First-principles data

r2SCAN+U gives MnSnO4 (I41md) a mean Bader basin volume V_Bader of Mn of 6.9 Å3, a mean Bader basin volume V_Bader of Sn of 9.6 Å3 and a mean Bader basin volume V_Bader of O of 11.9 Å3.

r2SCAN+rVV10 gives YPSe4 (P21/c, #14) a CB effective mass mn* within the layers of 0.81 m_0, a density of states effective mass for electrons of 0.84 m_0, a conduction band effective density of states Nc at 300 K of 1.9e+19 per cm³, a splitting between the lowest and second-lowest conduction bands of 0.27 eV, a mh* of 1.5 m_0 and an in-plane hole mass of 1.1 m_0.